2H-MoTe2, La incorporated on the Mo sublattice, site fraction 1/8 / rVV10 (remark: doubtful) / ΔE_sub: 0.06 eV
Ag2HgSiS3Te (Cm, #8) / PBEsol / mean atomic volume: 23.5 Å³ per atom
Co3NiSi2 (Pmn21) / PBEsol+DMFT / largest lasting magnetic moment of any d shell in the paramagnetic regime: 0.320 μ_B / largest unscreened (instantaneous) d-shell local moment: 1.407 μ_B
Mg4Y5Zn (P4/mmm, #123) / PBEsol / elastic tensor component C33: 53.22 GPa / elastic tensor component C44: 44.30 GPa / Poisson's ratio (Hill): 0.281